First-principles data

In2Al3P5 (space group Cm, no. 8), neutral In-on-P antisite (site 5 of 5), supercell of 30 atoms | DFT (PBEsol) (remark: doubtful) | total spin magnetic moment of the cell: 0.221 Bohr magnetons | largest on-site spin moment: 0.019 Bohr magnetons
L12 MnPt3 (space group Pm-3m, no. 221), Si incorporated on the Pt sublattice, 1-in-24 replacement | HSEsol (remark: doubtful: the cells may be in different spin or electronic states, so their differences needn't come from the stated change) | total spin magnetic moment of the cell: 37.73 Bohr magnetons
ScInGaN3 (space group C2/m), neutral Sc vacancy, 24-atom cell | DFT-LDA (remark: doubtful: the moment doesn't fit the electron count, so bands are partly filled on this k-mesh) | total spin magnetic moment of the cell: 0.548 Bohr magnetons | largest on-site spin moment: 0.207 Bohr magnetons
Ag3SbF12 (space group P-1, no. 2), neutral interstitial F, supercell of 32 atoms | DFT (PBEsol) | total spin magnetic moment of the cell: 1 Bohr magnetons | largest on-site spin moment: 0.316 Bohr magnetons
4H-germanium (space group P63/mmc, no. 194), substitutional Ir impurity (site 2 of 2), 1-in-32 replacement | DFT-LDA (remark: doubtful) | total spin magnetic moment of the cell: 0.004 Bohr magnetons | largest on-site spin moment: 0.000 Bohr magnetons
Ca2SnO4 (space group Pbam), Mn substituting for Ca, 1 in 8 | LDA+U | total spin magnetic moment of the cell: 5 Bohr magnetons | largest on-site spin moment: 4.560 Bohr magnetons
WMoSTe3 (space group P3m1), P substituting for S (next to 3 Mo), 1 in 6 | HSE06 hybrid DFT (remark: doubtful) | total spin magnetic moment of the cell: 0.500 Bohr magnetons | largest on-site spin moment: 0.115 Bohr magnetons
bismuth orthosilicate (space group I-43d, no. 220), Nb incorporated on the Bi sublattice, 1-in-8 replacement | DFT (PBEsol) | total spin magnetic moment of the cell: 2 Bohr magnetons | largest on-site spin moment: 0.972 Bohr magnetons
Co2Ni2InSb (space group P-6m2, no. 187), neutral In-on-Co antisite, supercell of 36 atoms | r2SCAN meta-GGA (remark: not the ground state; doubtful) | total spin magnetic moment of the cell: 17.23 Bohr magnetons
nickel dioxide, Cl incorporated on the O sublattice in a sheet, 1-in-24 replacement | DFT (PBEsol) | total spin magnetic moment of the cell: 1 Bohr magnetons
NaRuF6 (space group R-3), Fe substituting for Ru, 1 in 4 | DFT (PBEsol) (remark: doubtful) | total spin magnetic moment of the cell: 12 Bohr magnetons | largest on-site spin moment: 2.178 Bohr magnetons
diamond cubic Si (space group Fd-3m), Cl substituting for Si, 1 in 32 | EV93 (remark: doubtful: the moment doesn't fit the electron count, so bands are partly filled on this k-mesh) | total spin magnetic moment of the cell: 0.555 Bohr magnetons | largest on-site spin moment: 0.051 Bohr magnetons
CaAgSeCl (space group R-3m, no. 166), Cd incorporated on the Ag sublattice, 1-in-8 replacement | r²SCAN+D3(BJ) (remark: doubtful: the moment doesn't fit the electron count, so bands are partly filled on this k-mesh) | total spin magnetic moment of the cell: 0.778 Bohr magnetons | largest on-site spin moment: 0.145 Bohr magnetons
HInO2 (space group P213, no. 198), Pb incorporated on the In sublattice, 1-in-8 replacement | r2SCAN meta-GGA | total spin magnetic moment of the cell: 0.969 Bohr magnetons | largest on-site spin moment: 0.185 Bohr magnetons
Rb2CrF5 (space group P4/mmm, no. 123), S incorporated on the F sublattice (2-fold site), 1-in-20 replacement | r2SCAN meta-GGA | total spin magnetic moment of the cell: 1 Bohr magnetons | largest on-site spin moment: 2.513 Bohr magnetons
GaAl4N5 (space group Cm, no. 8), neutral interstitial F, supercell of 50 atoms | DFT-LDA (remark: doubtful) | total spin magnetic moment of the cell: 0.082 Bohr magnetons | largest on-site spin moment: 0.007 Bohr magnetons
Rb2Mn3Se4 (space group Ibam, no. 72), neutral Mn vacancy (site 1 of 2), supercell of 36 atoms | HLE16 (remark: not the ground state) | total spin magnetic moment of the cell: 53 Bohr magnetons | largest on-site spin moment: 4.554 Bohr magnetons
LiCa2NSe (space group P4/mmm, no. 123), C incorporated on the N sublattice, 1-in-8 replacement | DFT (PBEsol) | total spin magnetic moment of the cell: 1 Bohr magnetons | largest on-site spin moment: 0.458 Bohr magnetons
GaAl4P2As3 (space group R3m), Cd substituting for Ga, 1 in 4 | r²SCAN+D3(BJ) (remark: doubtful: the moment doesn't fit the electron count, so bands are partly filled on this k-mesh) | total spin magnetic moment of the cell: 0.556 Bohr magnetons | largest on-site spin moment: 0.092 Bohr magnetons
Cd4SSe3 (space group Amm2, no. 38), neutral Cd vacancy (next to 4 Se), supercell of 32 atoms | r2SCAN meta-GGA (remark: doubtful: the moment doesn't fit the electron count, so bands are partly filled on this k-mesh) | total spin magnetic moment of the cell: 1.772 Bohr magnetons | largest on-site spin moment: 0.265 Bohr magnetons
Ba2ZnO3 (space group C2/c, no. 15), Na incorporated on the Ba sublattice (site 2 of 2), 1-in-8 replacement | HSE06 hybrid DFT | total spin magnetic moment of the cell: 1 Bohr magnetons | largest on-site spin moment: 0.175 Bohr magnetons
ZrGeO4 (space group I41/a), Ag substituting for Ge, 1 in 4 | TASK | total spin magnetic moment of the cell: 0.999 Bohr magnetons | largest on-site spin moment: 0.279 Bohr magnetons
SrWO4 (space group C2/c), Ga substituting for W, 1 in 4 | AM05+U | total spin magnetic moment of the cell: 3 Bohr magnetons | largest on-site spin moment: 0.575 Bohr magnetons
zinc-blende indium(III) antimonide (space group F-43m, no. 216), Pd incorporated on the In sublattice, 1-in-16 replacement | HSE06 hybrid DFT (remark: doubtful) | total spin magnetic moment of the cell: 3 Bohr magnetons | largest on-site spin moment: 0.481 Bohr magnetons